Within PET-OMAD-S (machine-learned potential), TaNbN2 in P-6m2, No. 187 is found to have a volume of 11 Å³ per atom.